Calculated properties

Crystal	Space group	System	experiment	Theory	Remark	Vacuum work function [eV]
NiIrScY	F-43m, cubic	(110) facet, 11.6 Å film	-	v2-sregTM	-	3.62
FeB	Cmcm, orthorhombic	(100) facet, 7.1 Å film	FeB (Pnma): work function 3.6 eV	r2SCAN meta-GGA	doubtful	4.55
YRh2Ga2	P4/nmm	(100) surface, 8.4 Å film	-	BLYP	-	3.66
Pd6La2P	-	thin (0001)-oriented layer, about 11 Å thick (on the ordered crystal's own axes), with Pt for the outermost Pd	-	HSEsol	doubtful: this k-mesh is coarse for a metal	4.44
CuNi4	I4/m, tetragonal	(110) facet, 3.9 Å film	-	r2SCAN meta-GGA	-	4.43
SnNiPtSc	F-43m, cubic	(110) facet, 9.0 Å film	-	r2SCAN+rVV10	-	3.94
ordered In0.5Ga0.5As	Amm2, orthorhombic	(110) facet, 8.7 Å film	-	SG4	-	4.20
Pt3Ir	P4/nmm, tetragonal	(100) facet, 5.5 Å film	-	HSEsol	-	5.79